## the reaction HCN* → CH* + N* on Ru(0001) precovered with 9.8 CH per nm², 1.02 nm² cell
harmonic transition-state theory on RPBE//rev-vdW-DF2 results
log10 of the rate constant of the forward reaction in s⁻¹ at 200 °C: 4.0
log10 of the rate constant of the forward reaction in s⁻¹ at 300 °C: 5.6
log10 of the rate constant of the forward reaction in s⁻¹ at 400 °C: 6.7
lg(k$_{rev}$/s⁻¹) at 300 °C, site-normalised, unit coverages: 0.5

## SiH$_2$OH(ads) → SiHOH(ads) + H(ads) on the Mo(111) surface
harmonic transition-state theory on optB88-vdW//rev-vdW-DF2 results
remark: the same calculation in rev-vdW-DF2 missed its lab check on barriers
log10 of the rate constant of the forward reaction in s⁻¹ at 200 °C: 10.6
log10 of the rate constant of the forward reaction in s⁻¹ at 300 °C: 11.1
log10 of the rate constant of the forward reaction in s⁻¹ at 400 °C: 11.4
lg(k$_{rev}$/s⁻¹) at 300 °C, site-normalised, unit coverages: 8.8

## the reaction COOH* → COH* + O* on Ir(211)
harmonic transition-state theory on r²SCAN+rVV10//rev-vdW-DF2 results
remark: the same calculation in rev-vdW-DF2 missed its lab check on barriers
log10 of the rate constant of the forward reaction in s⁻¹ at 200 °C: -2.2
log10 of the rate constant of the forward reaction in s⁻¹ at 300 °C: 0.4
log10 of the rate constant of the forward reaction in s⁻¹ at 400 °C: 2.2
lg(k$_{rev}$/s⁻¹) at 300 °C, site-normalised, unit coverages: -1.7

## the reaction MoOCl2* → MoCl2* + O* on Mo/N-terminated β-Mo2N(001)
harmonic transition-state theory on optB88-vdW//rev-vdW-DF2 results
remark: the same calculation in rev-vdW-DF2 missed its lab check on barriers
log10 of the rate constant of the forward reaction in s⁻¹ at 200 °C: 2.5
log10 of the rate constant of the forward reaction in s⁻¹ at 300 °C: 4.3
log10 of the rate constant of the forward reaction in s⁻¹ at 400 °C: 5.6
lg(k$_{rev}$/s⁻¹) at 300 °C, site-normalised, unit coverages: 7.6

## surface reaction CHCHCHC_ads → CHCHC_ads + CH_ads over Rh(111)
harmonic transition-state theory on rev-vdW-DF2 results
remark: this method missed its lab check on barriers
log10 of the rate constant of the forward reaction in s⁻¹ at 200 °C: 3.6
log10 of the rate constant of the forward reaction in s⁻¹ at 300 °C: 5.3
log10 of the rate constant of the forward reaction in s⁻¹ at 400 °C: 6.5
lg(k$_{rev}$/s⁻¹) at 300 °C, site-normalised, unit coverages: 4.7